compound	space group	functional	remark	net magnetic moment μ [Bohr magnetons per atom]
Pb7S2I10	Pm, no. 6	DFT-PBE	-	0.00
K3VS4	Cmc21, no. 36	DFT-PBE	-	0.00
Ba2NCl	R-3m	hybrid DFT (HSE06)	-	0.00
AgHgF8	P-1	DFT-PBE	-	0.00
Sr4Sn3VO12	P21, no. 4	r2SCAN+U	the magnetic order is undecided	0.05
LiMgPtAs	F-43m, no. 216	DFT (r2SCAN)	-	0.00
ZrNH	Cmce, no. 64	DFT (r2SCAN)	-	0.00
Cs2PtIrO6	P-3m1, no. 164	DFT (r2SCAN)	-	0.00
Li3SbSI4	P21	r2SCAN+D4	-	0.00
Ca2CdSb2	Cmc21, no. 36	r2SCAN+rVV10	-	0.00
vacancy-ordered double perovskite Cs2SnBr6	-	vdW-DF3-opt2	-	0.00
ordered Sn0.5Si0.5N	Ima2, no. 46	DFT (r2SCAN)	-	0.00